Relaxed structures from a DFT study of interstitial H in amorphous In-La oxide (In:La = 5:1)

They can include metastable forms and reference structures, such as a clean host or a free molecule. Learned potentials proposed many of the starting structures, and made any amorphous part.

A periodic cell (HIn50La10O90, charge +1), relaxed in r2SCAN:
151
Lattice="12.7998 0 0 0 12.7998 0 0 0 12.7998" pbc="T T T"
O 11.689 3.462 0.112
La 1.524 2.924 0.241
H 3.534 4.978 0.229
In 1.455 6.73 0.215
In 11.111 1.451 0.633
In 8.087 0.565 0.868
O 9.471 6.047 0.918
O 4.703 8.958 0.878
In 1.037 11.957 0.853
O 3.233 5.497 1.042
O 10.013 12.241 1.086
O 6.348 1.842 1.28
In 6.502 10.087 1.32
O 3.534 2.367 1.444
In 11.123 4.9 1.44
In 4.841 6.922 1.412
O 0.161 0.974 1.481
In 4.613 0.494 1.727
O 12.783 6.184 1.692
O 9.402 2.078 1.8
O 6.72 12.13 1.811
O 6.809 6.264 1.918
O 10.613 8.498 1.885
O 2.134 8.093 1.98
O 2.969 11.928 2.048
In 12.706 8.461 2.179
In 3.317 9.854 2.248
La 7.413 3.707 2.289
In 9.916 10.496 2.313
O 0.322 10.555 2.348
O 8.086 9.399 2.416
O 0.941 3.607 2.456
In 3.187 4.01 2.819
La 8.883 7.225 3.145
O 5.272 10.383 3.166
O 5.273 4.102 3.263
In 0.784 1.706 3.369
O 10.861 5.026 3.456
O 4.648 7.383 3.548
In 0.236 5.337 3.706
O 9.165 12.135 3.725
In 9.681 1.373 3.82
O 4.879 0.327 3.866
In 6.884 12.265 3.922
O 2.338 5.447 4.093
O 0.258 7.564 4.136
O 10.996 10.017 4.145
O 11.686 1.601 4.167
O 2.699 2.458 4.233
O 7.97 4.978 4.21
In 2.509 7.539 4.165
O 7.557 1.554 4.279
O 2.695 9.874 4.326
O 1.276 12.739 4.311
In 5.998 5.884 4.37
In 0.071 11.079 4.455
In 3.207 12.017 4.464
In 5.873 9.17 4.7
La 5.135 2.402 5.132
O 7.135 7.603 5.083
O 7.389 10.716 5.236
O 9.942 7.191 5.272
O 12.782 4.305 5.539
In 9.632 11.076 5.536
In 11.699 8.405 5.585
La 9.913 4.78 5.672
O 9.811 2.268 5.906
O 5.057 4.899 5.95
In 1.883 3.218 5.961
O 11.559 12.037 5.981
O 2.886 7.603 6.233
O 0.475 9.884 6.224
In 11.669 1.271 6.297
O 4.948 9.885 6.47
O 2.865 11.798 6.538
In 8.02 1.445 6.587
In 2.64 9.7 6.636
O 6.119 0.385 6.659
O 3.546 2.026 6.827
O 10.236 9.531 6.816
O 6.686 2.952 6.94
In 8.674 7.93 6.883
O 0.712 1.816 6.969
O 8.812 12.348 7.076
In 3.705 5.931 7.185
O 12.199 7.235 7.212
In 6.783 11.279 7.236
O 2.075 4.654 7.424
In 0.063 5.3 7.4
O 8.433 5.815 7.444
In 2.181 0.527 7.73
In 6.566 4.86 7.657
O 10.98 4.501 7.858
O 7.34 9.291 7.866
O 5.535 6.667 7.97
In 5.277 8.689 8.142
La 11.966 10.943 8.12
O 11.181 0.835 8.508
La 5.21 1.733 8.579
O 3.173 9.106 8.674
O 8.618 2.012 8.945
O 4.799 4.068 8.882
O 9.58 7.85 8.925
In 10.662 2.824 8.978
O 0.938 12.267 9.143
In 11.616 7.53 9.192
In 9.106 12.784 9.219
O 7.203 11.811 9.296
O 0.427 6.026 9.393
O 3.309 6.187 9.413
O 3.004 1.472 9.492
In 1.878 7.649 9.485
O 0.168 9.085 9.594
In 9.051 5.968 9.687
La 2.482 3.96 9.786
O 10.176 11.107 9.778
O 7.171 4.995 9.856
O 12.668 2.991 9.97
O 5.794 8.298 10.129
O 4.503 11.652 10.108
In 5.288 6.093 10.16
In 12.695 0.85 10.32
La 8.058 9.415 10.335
O 9.818 4.079 10.491
In 7.893 3.13 10.695
O 6.228 1.867 10.759
O 10.998 6.521 10.973
In 2.97 12.708 11.002
In 12.008 4.698 11.052
In 6.245 12.404 11.133
La 4.255 9.558 11.317
O 10.938 0.861 11.449
O 8.424 7.246 11.389
O 2.241 8.079 11.531
In 0.677 9.662 11.588
O 8.286 0.068 11.671
O 3.629 3.755 11.802
O 1.363 0.881 11.875
O 1.12 4.983 11.881
In 10.351 11.568 11.866
O 6.46 10.449 12.048
O 5.443 6.362 12.226
O 9.567 9.67 12.199
O 2.324 10.914 12.194
O 12.412 11.325 12.156
O 4.594 0.435 12.398
In 5.175 2.617 12.469
O 7.275 3.889 12.603
In 10.364 7.801 12.616
In 7.478 5.986 12.67
O 12.575 8.207 12.78

A periodic cell (HIn50La10O90, charge +1), relaxed in HSE06:
151
Lattice="12.7998 0 0 0 12.7998 0 0 0 12.7998" pbc="T T T"
O 12.602 8.195 -0.001
O 11.667 3.463 0.126
La 1.52 2.915 0.248
H 3.536 4.979 0.233
In 1.46 6.726 0.222
In 11.122 1.436 0.639
In 8.085 0.559 0.87
O 9.51 6.088 0.911
O 4.731 8.946 0.873
In 1.035 11.904 0.917
O 3.247 5.501 1.036
O 9.996 12.21 1.079
O 6.334 1.845 1.27
In 6.522 10.096 1.319
In 11.132 4.915 1.446
In 4.87 6.908 1.393
O 0.178 0.954 1.473
O 3.514 2.348 1.463
In 4.603 0.492 1.741
O 12.796 6.175 1.698
O 9.4 2.042 1.809
O 6.722 12.138 1.823
O 6.831 6.241 1.891
O 10.631 8.523 1.886
O 2.139 8.107 1.993
O 2.997 11.877 2.044
In 12.718 8.458 2.194
La 7.385 3.703 2.277
In 3.379 9.818 2.279
In 9.931 10.504 2.341
O 8.115 9.4 2.378
O 0.316 10.539 2.406
O 0.939 3.588 2.457
In 3.185 3.994 2.824
La 8.874 7.239 3.127
O 5.324 10.347 3.16
O 5.27 4.082 3.277
In 0.77 1.706 3.374
O 10.878 5.006 3.456
O 4.651 7.348 3.511
In 0.244 5.331 3.703
O 9.169 12.135 3.744
In 9.672 1.367 3.826
O 4.866 0.306 3.877
In 6.886 12.266 3.92
O 2.336 5.448 4.052
O 0.258 7.559 4.139
O 11.679 1.569 4.174
O 2.683 2.472 4.249
O 7.967 4.989 4.178
In 2.523 7.518 4.153
O 10.982 10.035 4.168
O 7.543 1.532 4.295
O 2.774 9.854 4.342
O 1.275 12.72 4.26
In 5.997 5.883 4.366
In 0.043 11.097 4.484
In 3.191 12.003 4.467
In 5.885 9.185 4.732
La 5.118 2.393 5.139
O 7.13 7.609 5.051
O 9.932 7.199 5.257
O 7.381 10.743 5.251
O 0.014 4.325 5.539
La 9.896 4.797 5.646
In 11.694 8.402 5.58
In 9.629 11.088 5.557
O 9.793 2.273 5.889
In 1.875 3.213 5.979
O 5.062 4.922 5.952
O 11.552 12.042 6.014
O 2.906 7.586 6.212
O 0.477 9.877 6.207
In 11.647 1.276 6.307
O 4.959 9.885 6.489
O 2.832 11.782 6.527
In 8.002 1.455 6.579
In 2.643 9.68 6.619
O 6.117 0.392 6.718
O 3.541 2.015 6.814
O 10.227 9.532 6.809
O 0.711 1.786 6.927
O 6.675 2.962 6.929
In 8.688 7.931 6.886
O 8.803 12.371 7.079
In 3.702 5.925 7.199
O 12.177 7.246 7.215
In 6.796 11.287 7.255
O 2.069 4.657 7.432
In 0.061 5.322 7.39
O 8.411 5.824 7.43
In 2.174 0.517 7.718
In 6.55 4.866 7.651
O 10.978 4.507 7.794
O 7.338 9.281 7.859
O 5.519 6.672 7.989
In 5.272 8.691 8.148
La 11.976 10.927 8.124
O 11.154 0.904 8.496
La 5.192 1.764 8.575
O 3.16 9.085 8.647
In 10.625 2.876 8.946
O 4.767 4.068 8.854
O 9.592 7.838 8.921
O 8.604 2.018 8.967
O 0.869 12.3 9.097
In 9.109 0 9.215
In 11.624 7.527 9.202
O 7.232 11.779 9.315
O 0.442 6.054 9.376
O 3.315 6.185 9.443
O 3.003 1.454 9.465
In 1.89 7.653 9.509
O 0.163 9.084 9.62
In 9.024 5.979 9.676
La 2.492 3.976 9.795
O 7.148 4.995 9.835
O 10.211 11.159 9.772
O 12.625 3.037 9.94
O 5.767 8.33 10.135
In 5.297 6.132 10.163
O 4.497 11.661 10.152
In 12.678 0.912 10.271
La 8.056 9.404 10.328
O 9.795 4.111 10.459
In 7.873 3.143 10.689
O 6.212 1.875 10.754
O 11.017 6.524 10.981
In 2.969 12.742 11.025
In 12 4.699 11.071
In 6.255 12.404 11.129
La 4.256 9.594 11.345
O 8.406 7.228 11.361
O 10.976 0.827 11.474
O 2.253 8.092 11.545
In 0.682 9.657 11.604
O 8.268 0.093 11.684
O 1.347 0.95 11.802
O 3.611 3.709 11.81
O 1.111 4.98 11.889
In 10.381 11.552 11.867
O 9.61 9.637 12.103
O 6.471 10.456 12.056
O 5.47 6.332 12.221
O 2.304 10.949 12.177
O 12.405 11.258 12.27
O 4.594 0.43 12.416
In 5.155 2.58 12.463
O 7.331 3.888 12.607
In 10.4 7.809 12.618
In 7.507 5.974 12.664

A periodic cell (HIn50La10O90, charge +1), relaxed in r2SCAN:
151
Lattice="12.7998 0 0 0 12.7998 0 0 0 12.7998" pbc="T T T"
O 11.722 3.511 0.139
La 1.639 3.013 0.245
In 1.551 6.684 0.244
In 11.138 1.499 0.641
In 1.016 12.015 0.817
In 8.139 0.516 0.876
O 9.467 6.04 0.942
O 4.723 8.952 0.913
O 10.074 12.255 1.08
O 6.436 1.819 1.275
O 3.136 5.632 1.297
In 6.534 10.068 1.341
O 3.636 2.415 1.396
O 0.198 1.059 1.472
In 11.156 4.946 1.476
In 4.77 6.901 1.466
O 0.025 6.211 1.694
In 4.653 0.495 1.754
O 9.423 2.084 1.804
O 6.744 12.121 1.825
O 2.087 8.278 1.946
O 10.617 8.506 1.852
O 6.801 6.343 1.974
In 12.694 8.524 2.115
O 2.93 12.04 2.061
La 7.457 3.715 2.22
In 3.35 9.986 2.167
In 9.98 10.523 2.313
O 0.14 10.676 2.294
O 8.139 9.431 2.431
O 1.02 3.686 2.484
In 3.245 4.124 2.819
O 5.344 4.104 3.194
La 8.952 7.274 3.152
O 5.277 10.41 3.164
In 0.796 1.772 3.364
O 10.928 5.063 3.496
In 0.289 5.384 3.729
O 4.638 7.428 3.653
O 9.189 12.156 3.722
In 9.689 1.396 3.842
O 4.895 0.338 3.871
In 6.904 12.27 3.935
In 2.432 7.73 4.016
O 8.064 4.958 4.141
O 0.222 7.602 4.077
O 11.698 1.663 4.18
O 2.758 2.522 4.212
O 2.607 10.015 4.237
O 10.991 10.004 4.161
O 7.566 1.566 4.307
O 2.443 5.54 4.306
In 6.128 5.896 4.253
O 1.256 0.028 4.377
In 0.074 11.122 4.436
In 3.188 12.085 4.467
In 5.864 9.152 4.68
O 7.184 7.608 5.034
La 5.183 2.406 5.132
O 7.391 10.704 5.221
O 9.973 7.172 5.306
O 0.049 4.28 5.524
In 9.635 11.082 5.537
In 11.722 8.428 5.592
La 9.879 4.781 5.683
O 5.167 4.832 5.79
O 9.812 2.28 5.929
In 1.898 3.155 5.977
O 11.557 12.058 5.967
O 2.612 7.745 6.087
O 0.468 9.934 6.215
In 11.678 1.281 6.309
In 3.52 5.951 6.308
O 4.917 9.826 6.452
O 6.123 0.364 6.637
In 8.009 1.482 6.624
O 2.903 11.825 6.551
In 2.63 9.752 6.653
O 10.25 9.541 6.826
O 3.54 2.011 6.851
In 8.694 7.921 6.868
O 6.633 2.959 7.031
O 0.7 1.854 7.064
O 8.801 12.36 7.056
O 12.219 7.235 7.204
In 6.777 11.244 7.217
O 2.168 4.729 7.36
In 0.083 5.305 7.352
O 8.252 5.832 7.472
In 6.327 4.914 7.73
In 2.157 0.5 7.758
O 4.971 6.573 7.76
O 7.334 9.247 7.778
O 10.995 4.509 7.853
In 5.274 8.569 8.096
La 11.966 10.923 8.123
O 11.191 0.83 8.515
La 5.219 1.591 8.596
O 3.156 9.016 8.648
O 8.636 2.001 8.933
H 4.045 6.304 8.899
O 9.601 7.798 8.899
In 10.681 2.821 8.984
O 4.765 3.908 8.982
In 11.636 7.488 9.191
O 0.935 12.235 9.159
In 9.114 12.774 9.188
O 0.514 5.977 9.339
O 7.198 11.822 9.266
O 2.993 1.417 9.509
In 1.91 7.584 9.491
La 2.396 3.832 9.613
O 0.177 9.049 9.591
In 8.963 5.952 9.66
O 3.465 6.15 9.727
O 10.185 11.112 9.759
O 7.079 4.947 9.871
O 12.674 2.967 9.986
O 5.927 8.483 10.022
O 4.517 11.614 10.131
La 8.082 9.417 10.283
In 12.709 0.793 10.38
O 9.784 4.084 10.476
In 7.893 3.107 10.68
O 6.268 1.81 10.78
In 5.102 5.196 10.751
O 11.053 6.492 10.966
In 2.996 12.639 11.049
In 12.032 4.675 11.08
In 6.27 12.332 11.152
La 4.353 9.391 11.304
O 8.483 7.237 11.378
O 10.935 0.903 11.466
O 2.24 8.054 11.529
O 3.788 3.721 11.601
In 0.715 9.657 11.575
O 8.316 0.006 11.675
O 1.181 4.963 11.829
O 1.428 0.913 11.899
In 10.365 11.577 11.85
O 12.463 11.4 12.016
O 6.503 10.404 12.075
O 9.608 9.674 12.174
O 5.464 6.551 12.258
O 2.353 10.881 12.27
O 4.633 0.377 12.433
In 5.189 2.518 12.509
O 7.118 4.001 12.536
In 10.399 7.805 12.576
In 7.482 6.104 12.723
O 12.586 8.219 12.758

A periodic cell (HIn50La10O90, charge +1), relaxed in HSE06:
151
Lattice="12.7998 0 0 0 12.7998 0 0 0 12.7998" pbc="T T T"
O 11.691 3.504 0.156
In 1.557 6.679 0.249
La 1.633 3 0.257
In 11.149 1.474 0.653
In 8.135 0.514 0.881
O 9.512 6.086 0.934
O 4.747 8.948 0.899
In 1.019 11.958 0.877
O 10.052 12.223 1.08
O 6.419 1.818 1.274
O 3.147 5.648 1.303
In 6.553 10.08 1.33
O 3.625 2.413 1.396
In 4.799 6.894 1.441
O 0.218 1.033 1.467
In 11.168 4.961 1.482
O 0.045 6.195 1.707
In 4.64 0.499 1.762
O 9.421 2.047 1.817
O 6.748 12.129 1.834
O 10.638 8.533 1.855
O 6.823 6.314 1.952
O 2.104 8.291 1.973
O 2.961 11.984 2.047
In 12.71 8.522 2.134
La 7.431 3.704 2.214
In 3.419 9.948 2.222
In 9.98 10.527 2.341
O 8.159 9.424 2.388
O 0.173 10.652 2.366
O 1.018 3.667 2.485
In 3.243 4.124 2.817
La 8.942 7.286 3.133
O 5.339 4.089 3.204
O 5.346 10.378 3.159
In 0.777 1.77 3.369
O 10.944 5.043 3.494
O 4.655 7.413 3.623
In 0.3 5.379 3.727
O 9.186 12.149 3.744
O 4.878 0.319 3.878
In 9.67 1.38 3.852
In 6.895 12.252 3.933
In 2.448 7.699 4.008
O 8.062 4.959 4.115
O 0.225 7.594 4.082
O 11.683 1.63 4.185
O 2.745 2.536 4.215
In 6.129 5.892 4.242
O 10.973 10.021 4.183
O 1.254 0.008 4.326
O 7.544 1.53 4.331
O 2.448 5.533 4.295
O 2.724 9.99 4.273
In 0.034 11.143 4.468
In 3.171 12.078 4.475
In 5.866 9.147 4.706
O 7.187 7.607 4.999
La 5.162 2.4 5.133
O 7.382 10.72 5.243
O 9.964 7.177 5.294
O 0.073 4.303 5.523
La 9.871 4.792 5.643
In 11.716 8.426 5.587
In 9.625 11.087 5.56
O 5.166 4.846 5.783
O 9.786 2.283 5.915
In 1.891 3.154 5.979
O 11.545 12.059 6.004
O 2.639 7.729 6.066
O 0.472 9.927 6.189
In 11.648 1.281 6.316
In 3.518 5.937 6.324
O 4.93 9.809 6.472
O 2.867 11.813 6.545
In 7.982 1.482 6.62
In 2.643 9.735 6.625
O 6.115 0.356 6.709
O 3.535 1.999 6.824
O 10.243 9.539 6.822
In 8.705 7.916 6.872
O 0.696 1.824 7.004
O 6.609 2.956 7.022
O 8.795 12.378 7.061
O 12.21 7.257 7.212
In 6.791 11.24 7.243
In 0.085 5.336 7.337
O 2.16 4.719 7.36
O 8.225 5.839 7.473
In 2.141 0.497 7.741
In 6.311 4.907 7.722
O 10.991 4.533 7.784
O 4.965 6.569 7.771
O 7.333 9.224 7.776
In 5.266 8.559 8.111
La 11.981 10.893 8.128
O 11.165 0.913 8.501
La 5.183 1.619 8.594
O 3.141 9.011 8.624
O 8.623 2.005 8.948
In 10.637 2.888 8.931
H 4.034 6.298 8.908
O 9.614 7.779 8.897
O 4.731 3.919 8.967
O 0.858 12.278 9.116
In 11.643 7.475 9.205
In 9.127 12.788 9.18
O 0.54 6.006 9.316
O 7.247 11.771 9.292
O 2.961 1.432 9.473
In 1.921 7.602 9.513
La 2.381 3.861 9.626
In 8.918 5.959 9.638
O 0.166 9.047 9.623
O 3.461 6.151 9.735
O 10.232 11.165 9.758
O 12.629 3.029 9.94
O 7.053 4.925 9.863
O 5.89 8.55 10.036
O 4.515 11.685 10.143
In 12.689 0.885 10.312
La 8.073 9.406 10.277
O 9.765 4.12 10.436
In 7.887 3.105 10.677
In 5.09 5.182 10.741
O 6.249 1.823 10.769
O 11.096 6.502 10.992
In 12.011 4.669 11.11
In 6.286 12.354 11.14
In 2.986 12.7 11.064
La 4.341 9.482 11.315
O 8.472 7.213 11.353
O 10.984 0.862 11.494
O 2.26 8.07 11.542
O 3.796 3.707 11.595
In 0.719 9.646 11.597
O 8.306 0.051 11.689
O 1.398 0.995 11.823
O 1.168 4.951 11.84
In 10.391 11.561 11.856
O 9.636 9.644 12.09
O 6.505 10.437 12.078
O 2.333 10.935 12.213
O 12.447 11.309 12.168
O 5.5 6.476 12.266
O 4.626 0.387 12.446
In 5.181 2.499 12.505
O 7.209 3.974 12.551
In 10.429 7.814 12.579
In 7.518 6.074 12.713
O 12.625 8.197 12.789

A periodic cell (HIn50La10O90, charge -1), relaxed in r2SCAN:
151
Lattice="12.7998 0 0 0 12.7998 0 0 0 12.7998" pbc="T T T"
O 11.698 3.479 0.069
La 1.651 2.932 0.223
In 1.564 6.582 0.298
In 11.152 1.47 0.582
In 1.064 11.984 0.706
In 8.115 0.444 0.953
O 9.401 6.056 0.965
O 4.525 9.047 1.031
O 10.13 12.268 1.058
O 6.45 1.773 1.284
O 3.18 5.525 1.258
O 0.189 0.956 1.435
O 3.656 2.368 1.429
In 11.039 4.864 1.422
In 6.479 9.994 1.43
In 4.696 6.949 1.498
In 4.635 0.443 1.739
O 12.747 6.066 1.706
O 9.443 2.068 1.757
O 6.708 6.234 1.924
O 10.661 8.46 1.895
O 2.918 12 1.866
O 6.668 12.04 1.919
O 2.085 7.999 2.064
In 12.723 8.342 2.179
O 0.545 10.447 2.221
La 7.429 3.712 2.306
O 8.353 9.642 2.264
In 2.986 9.924 2.294
In 10.166 10.566 2.297
O 1.011 3.507 2.45
In 3.225 4.051 2.8
H 6.37 8.645 2.784
La 8.712 7.411 3.083
In 0.935 1.567 3.33
O 5.311 4.085 3.305
O 10.861 4.677 3.436
O 4.751 10.576 3.494
In 0.204 5.165 3.682
O 4.529 7.307 3.696
O 9.27 12.229 3.735
In 9.823 1.479 3.786
O 4.95 0.439 3.858
In 6.956 12.392 4.002
O 11.21 10.069 4.106
O 11.838 1.486 4.161
O 7.665 1.655 4.247
O 2.769 2.441 4.211
O 7.97 5.021 4.208
O 0.186 7.424 4.153
In 2.417 7.42 4.233
O 2.273 5.291 4.279
O 1.499 12.639 4.322
In 5.997 5.888 4.399
O 2.317 9.785 4.412
In 0.343 10.94 4.494
In 5.791 9.155 4.616
In 3.456 11.898 4.583
La 5.144 2.442 5.133
O 9.88 7.235 5.121
O 7.39 10.706 5.147
O 7.093 7.619 5.177
In 9.764 11.129 5.475
O 12.708 4.242 5.569
In 11.671 8.365 5.559
La 9.925 4.855 5.652
O 9.912 2.297 5.869
In 1.908 3.271 5.879
O 5.064 4.904 5.982
O 11.7 12.004 6.015
In 11.748 1.256 6.289
O 2.748 7.524 6.314
O 0.422 9.762 6.387
O 4.896 9.814 6.435
O 6.202 0.362 6.523
In 8.099 1.491 6.521
O 2.911 11.71 6.602
O 10.184 9.517 6.721
In 2.59 9.613 6.703
O 3.585 2.019 6.821
In 8.632 7.941 6.836
O 0.78 1.849 6.949
O 6.745 2.952 6.933
O 8.864 12.368 7.002
In 3.697 5.912 7.215
O 11.938 7.075 7.15
In 6.865 11.272 7.167
O 2.061 4.634 7.413
In 0.037 5.239 7.41
O 8.418 5.833 7.445
In 2.215 0.517 7.669
In 6.554 4.859 7.666
O 10.933 4.496 7.899
O 7.342 9.327 7.865
O 5.516 6.677 7.997
In 5.279 8.722 8.146
La 11.993 10.918 8.142
O 11.184 0.848 8.478
La 5.3 1.676 8.56
O 3.171 9.034 8.717
O 4.834 3.982 8.819
O 8.606 2.011 8.921
O 9.551 7.865 8.919
In 10.639 2.815 8.998
O 0.916 12.276 9.058
In 9.124 12.793 9.147
In 11.592 7.51 9.159
O 7.193 11.903 9.235
O 3.103 1.33 9.432
O 0.408 6.036 9.361
O 3.323 6.101 9.451
In 1.899 7.577 9.553
O 0.17 9.02 9.601
La 2.533 3.83 9.72
In 9.048 5.963 9.689
O 10.143 11.11 9.729
O 12.669 2.98 9.934
O 7.14 5.025 9.864
O 5.836 8.325 10.107
In 5.293 6.16 10.179
O 4.574 11.512 10.167
In 12.724 0.841 10.281
La 8.077 9.401 10.344
O 9.768 4.054 10.514
In 7.855 3.158 10.702
O 6.291 1.81 10.772
O 10.974 6.47 10.939
In 12.064 4.694 11.038
In 3.049 12.649 10.985
In 6.285 12.322 11.165
O 10.958 0.856 11.398
O 8.414 7.22 11.407
La 4.288 9.459 11.442
O 3.607 3.402 11.609
O 2.256 7.998 11.59
In 0.662 9.559 11.62
O 1.409 0.849 11.818
O 1.179 4.934 11.829
In 10.349 11.565 11.82
O 8.31 12.719 11.753
O 9.707 9.603 12.057
O 6.503 10.354 12.138
O 2.308 10.857 12.064
O 12.409 11.277 12.084
O 5.378 6.591 12.227
O 4.662 0.366 12.399
In 5.213 2.564 12.502
O 7.15 3.938 12.597
In 10.386 7.747 12.622
In 7.368 6.038 12.696
O 12.592 8.07 12.779

A periodic cell (HIn50La10O90, charge -1), relaxed in HSE06:
151
Lattice="12.7998 0 0 0 12.7998 0 0 0 12.7998" pbc="T T T"
O 11.655 3.489 0.076
La 1.656 2.909 0.232
In 1.59 6.575 0.315
In 11.154 1.466 0.601
In 1.068 11.972 0.709
In 8.112 0.441 0.963
O 9.436 6.1 0.952
O 4.516 9.06 1.023
O 10.111 12.244 1.074
O 6.447 1.771 1.287
O 3.217 5.538 1.258
O 0.191 0.947 1.439
O 3.655 2.365 1.437
In 11.051 4.889 1.429
In 6.484 9.999 1.422
In 4.718 6.97 1.497
O 12.765 6.061 1.707
In 4.626 0.445 1.753
O 9.439 2.037 1.783
O 2.941 11.979 1.798
O 6.727 6.224 1.911
O 10.68 8.489 1.893
O 6.674 12.037 1.932
O 2.095 7.989 2.07
In 12.738 8.342 2.178
O 0.619 10.42 2.228
La 7.394 3.709 2.299
O 8.35 9.624 2.269
In 2.976 9.924 2.305
In 10.147 10.564 2.323
O 1.018 3.491 2.442
In 3.228 4.054 2.795
H 6.349 8.648 2.752
La 8.717 7.409 3.075
In 0.924 1.566 3.341
O 5.312 4.073 3.321
O 10.882 4.698 3.435
O 4.723 10.574 3.505
In 0.221 5.166 3.675
O 4.546 7.3 3.689
In 9.812 1.454 3.802
O 9.27 12.212 3.766
O 4.944 0.431 3.878
In 6.951 12.386 4.001
O 0.181 7.433 4.145
O 11.239 10.101 4.104
O 11.829 1.474 4.173
O 2.755 2.466 4.221
O 7.971 5.02 4.182
O 2.276 5.309 4.231
In 2.427 7.413 4.224
O 7.652 1.621 4.274
O 1.523 12.612 4.265
In 6.005 5.891 4.398
O 2.318 9.756 4.421
In 0.378 10.92 4.491
In 5.782 9.159 4.611
In 3.468 11.882 4.617
La 5.131 2.44 5.141
O 9.887 7.224 5.119
O 7.107 7.633 5.133
O 7.332 10.728 5.164
In 9.814 11.15 5.493
O 12.745 4.261 5.562
La 9.915 4.855 5.625
In 11.672 8.359 5.555
O 9.896 2.29 5.859
In 1.9 3.252 5.901
O 5.07 4.927 5.981
O 11.712 12.011 6.054
In 11.731 1.257 6.301
O 2.722 7.479 6.307
O 4.83 9.739 6.405
O 0.416 9.757 6.376
In 8.084 1.5 6.536
O 6.206 0.364 6.62
O 2.871 11.685 6.602
O 10.168 9.511 6.691
In 2.579 9.57 6.686
O 3.577 1.978 6.798
In 8.628 7.936 6.818
O 0.777 1.816 6.919
O 6.732 2.961 6.926
O 8.878 12.383 7.003
In 3.692 5.899 7.226
O 11.967 7.105 7.165
In 6.934 11.287 7.195
O 2.058 4.622 7.421
In 0.047 5.265 7.393
O 8.391 5.838 7.434
In 2.203 0.499 7.666
In 6.528 4.861 7.668
O 10.945 4.496 7.83
O 7.324 9.316 7.839
O 5.497 6.683 8.013
In 5.262 8.729 8.129
La 12.024 10.897 8.148
O 11.167 0.913 8.481
La 5.267 1.692 8.554
O 3.15 9.012 8.699
O 4.782 3.954 8.759
O 8.6 2.005 8.927
O 9.557 7.858 8.907
In 10.612 2.868 8.971
O 0.857 12.308 9.037
In 9.158 0.005 9.148
In 11.594 7.499 9.17
O 7.274 11.828 9.278
O 3.077 1.324 9.418
O 0.42 6.043 9.357
O 3.34 6.1 9.483
In 1.908 7.572 9.576
O 0.161 9.008 9.626
La 2.555 3.852 9.734
In 9.009 5.981 9.676
O 10.2 11.149 9.737
O 7.091 5.035 9.847
O 12.629 3.014 9.935
O 5.807 8.383 10.095
In 5.306 6.247 10.191
O 4.588 11.557 10.183
In 12.71 0.89 10.259
La 8.073 9.399 10.329
O 9.719 4.086 10.464
In 7.827 3.18 10.681
O 6.289 1.816 10.759
O 10.979 6.465 10.943
In 3.064 12.69 11.005
In 12.079 4.709 11.059
In 6.31 12.325 11.163
O 10.996 0.821 11.44
O 8.384 7.205 11.374
La 4.28 9.514 11.457
O 3.599 3.346 11.615
O 2.268 8.004 11.601
In 0.667 9.545 11.631
O 1.391 0.859 11.799
In 10.362 11.55 11.838
O 8.308 12.731 11.781
O 1.186 4.921 11.855
O 9.705 9.582 12.009
O 2.291 10.88 12.002
O 6.505 10.359 12.142
O 5.408 6.603 12.233
O 12.389 11.199 12.195
O 4.683 0.37 12.411
In 5.215 2.538 12.499
O 7.168 3.941 12.595
In 10.413 7.763 12.621
In 7.385 6.034 12.696
O 12.608 8.053 12.786
